crystal	method	remark	result
coherent epitaxial V film on Rh(100)	RPBE	the same calculation in r2SCAN+rVV10 missed its lab check on wetting; a layer relaxed to another structure in this method	formation energy per atom of monolayer 2 relative to the unstrained bulk metal -0.12 eV; formation energy per atom of monolayer 3 relative to the unstrained bulk metal 0.23 eV
pseudomorphic Nb on Re(0001)	rev-vdW-DF2	the same calculation in r2SCAN+rVV10 missed its lab check on wetting; a layer relaxed to another structure in this method	formation energy per atom of monolayer 2 relative to the unstrained bulk metal 0.25 eV; formation energy per atom of monolayer 3 relative to the unstrained bulk metal 0.25 eV
coherent epitaxial Pt film on Pd(111)	r2SCAN+rVV10	this method missed its lab check on wetting; the program warned about an electronic state; the slab's magnetism may be an artefact	formation energy per atom of monolayer 2 relative to the unstrained bulk metal 0.07 eV; formation energy per atom of monolayer 3 relative to the unstrained bulk metal 0.00 eV; first-monolayer subsurface energy relative to the surface overlayer, per atom (negative if burial is favoured) 0.01 eV
pseudomorphic Os film on the bare cubic TaN(100) surface	rev-vdW-DF2	the same calculation in r2SCAN+rVV10 missed its lab check on wetting; depends on the slab's thickness, as the crystal is unstable; a layer relaxed to another structure in this method; includes a change of the substrate itself; a form with a torn or sheared substrate is lower; a soft, vacancy-free slab, unlike the real crystal; the slab's layers can slide, which moves energies by 0.2 eV	formation energy per atom of monolayer 2 relative to the unstrained bulk metal 0.60 eV
coherent epitaxial Mo film on Fe(100)	GGA-PBEsol	the same calculation in r2SCAN+rVV10 missed its lab check on wetting; a layer relaxed to another structure in this method	formation energy per atom of monolayer 2 relative to the unstrained bulk metal 0.38 eV; formation energy per atom of monolayer 3 relative to the unstrained bulk metal 0.43 eV
coherent epitaxial Co film on Ni(100)	RPBE	the same calculation in r2SCAN+rVV10 missed its lab check on wetting; the program warned about an electronic state	formation energy per atom of monolayer 2 relative to the unstrained bulk metal -0.03 eV; formation energy per atom of monolayer 3 relative to the unstrained bulk metal 0.00 eV
pseudomorphic Pb/TaC(100) with a clean substrate surface	GGA-PBEsol	the same calculation in r2SCAN+rVV10 missed its lab check on wetting; a layer relaxed to another structure in this method	formation energy per atom of monolayer 2 relative to the unstrained bulk metal 0.14 eV; formation energy per atom of monolayer 3 relative to the unstrained bulk metal 0.08 eV
coherent epitaxial Co film on Ag(110)	r2SCAN+rVV10	this method missed its lab check on wetting; two layers have merged into one denser, buckled layer; the reference is hcp Co, though this method puts fcc lower	formation energy per atom of monolayer 2 relative to the unstrained bulk metal 0.65 eV; formation energy per atom of monolayer 3 relative to the unstrained bulk metal -0.03 eV
coherent epitaxial Os film on Ag(110)	RPBE	the same calculation in r2SCAN+rVV10 missed its lab check on wetting; a layer relaxed to another structure in this method	formation energy per atom of monolayer 2 relative to the unstrained bulk metal -0.33 eV